Calculated properties

| crystal | space group | case | observed | theory | remark | result |
|---|---|---|---|---|---|---|
| AlGa2NAs2 | Imm2 | +1.5% uniaxial strain along [100] | - | r2SCAN+D3(BJ)-ATM | doubtful: the gap is so narrow that the bands may be crossed or inverted | theoretical Eg (direct) 0.136 eV |
| ordered Sn0.5Si0.5Se2 | I-4, no. 82 | - | - | r2SCAN | - | E_form -0.46 eV per atom |
| Zr5Te | Cmmm | at 8 GPa | - | MACE-MPA-0 (machine-learned potential) | without LO-TO splitting | ω_max(Γ) 181 cm^-1 |
| NaAlSe2 | C2/c, no. 15 | +0.8% biaxial strain in the (001) plane | - | r2SCAN | - | mean atomic volume 25.5 Å³/atom |
| Nb2FeNiSn2 | I-42d, no. 122 | - | - | LDA | doubtful: it includes the strain energy of another functional's geometry | E_form -0.36 eV per atom |
| Zr2CrMn2Fe | C2/m, no. 12 | - | - | PBEsol | doubtful | mean atomic volume 14.0 Å³/atom |
| ordered CaSe0.25Te0.75 | Cmmm, no. 65 | +1.5% uniaxial strain along [010] | - | r2SCAN | without LO-TO splitting | ω_max(Γ) 238 cm^-1 |
| HfNbCr4 | F-43m, no. 216 | +3% biaxial strain in the (110) plane | - | MACE-MPA-0 (machine-learned potential) | without LO-TO splitting | ω_max(Γ) 284 cm^-1 |
| GeSi3 | P-4m2 | - | - | WC | - | mean atomic volume 20.7 Å³/atom |
| Ta2O5 | Cmmm | +2.4% biaxial strain in the (100) plane | unstrained Ta2O5 (phase not stated): refractive index 2.24 (single crystal, at 514.5 nm) | HSE06+BSE | - | lowest direct exciton binding energy 0.482 eV; energy of the first bright exciton 3.754 eV; refractive index at λ = 589 nm from the Bethe–Salpeter equation 2.370 |
| Li2H4O2BrI | Pmm2, no. 25 | +0.5% uniaxial strain along [001] | - | DD-RSH-CAM | - | theoretical Eg (direct) 6.459 eV |
| RuPdNi2 | P4/mmm, no. 123 | on the lattice of MnPdNi2 | - | HSE06 | doubtful: it relaxed to a cell whose proportions differ from the given one's by over 8%; without LO-TO splitting | ω_max(Γ) 256 cm^-1 |
| TaW2ReP4 | C2, no. 5 | - | - | revTPSS | doubtful: it includes the strain energy of another functional's geometry | E_form -0.49 eV per atom |
| NaYIn2Cl6 | R3, no. 146 | on the lattice of NaScIn2Cl6 | - | DD-PBE0 | - | theoretical electronic band gap 5.25 eV |
| ZrSn | P4/mmm | - | - | PBEsol | - | E_form -0.50 eV per atom |
| Ba2CaScSb2 | P-4m2, no. 115 | - | - | r2SCAN-L | - | E_form -0.87 eV per atom |